First-principles data

We ran r2SCAN+rVV10 on the reaction O-[C6H15Si]* + MoCl5 → O-MoCl4* + [C6H15Si]Cl at a full inhibitor layer of butyl(dimethylamino)dimethylsilane (bound by SiMe2(nBu)(NMe2) + H* → SiC6H15* + C2H7N; 2.1 per nm²), less one molecule per cell, on OH-terminated amorphous SiO2 (4.1 OH nm⁻²) (1.45 nm² supercell) (remark: one patch of a glass that a learned potential made; the slab has a lower form) and found that its Bader charge of the reacting O atom at the transition state is -1.48 e, its Bader charge of the reacting Si atom at the transition state is 2.88 e, its Bader charge of the reacting Mo atom at the transition state is 2.18 e and its Bader charge of the reacting Cl atom at the transition state is -0.56 e.